DFT results

Q: What does PBEsol give for PtGaGe [F-43m]?
A: The logarithmic mean energy of the phonons that couple is 11.2 meV, the London penetration depth without defects is 37 nm, the coherence length without defects is 629 nm, the spread of the superconducting gap over the Fermi surface is 29 % and the product of λ and the phonons' mean square energy is 132 meV².

Q: What does PBEsol give for orthorhombic CuTe?
A: The logarithmic mean energy of the phonons that couple is 6.7 meV, the London penetration depth without defects is 45 nm, the coherence length without defects is 1156 nm, the spread of the superconducting gap over the Fermi surface is 232 % and the product of λ and the phonons' mean square energy is 45 meV².

Q: What does PBEsol give for rocksalt YO?
A: The logarithmic mean energy of the phonons that couple is 18.7 meV, the London penetration depth without defects is 35 nm, the coherence length without defects is 42 nm, the spread of the superconducting gap over the Fermi surface is 58 % and the product of λ and the phonons' mean square energy is 696 meV².

Task: estimate the PBEsol result for Cu2SeS [P3m1].
Answer: logarithmic mean energy of the phonons that couple 9.4 meV, London penetration depth without defects 50 nm, coherence length without defects 253 nm, spread of the superconducting gap over the Fermi surface 43 % and product of λ and the phonons' mean square energy 165 meV²